First-principles data

| Crystal | Symmetry | Case | Functional | Remark | Result |
|---|---|---|---|---|---|
| NbS5Te3W3 | P3m1 | P-for-S substitution (site 3 of 5), 1 in every 15 substituted | rev-vdW-DF2 | doubtful | DOS within ~0.4 eV of E_F 0.395 states/eV per atom |
| Sc3PdGa5 intermetallic | P-62m | - | PET-MAD-S 1.6 (machine-learned potential) | - | bulk modulus B 94 GPa |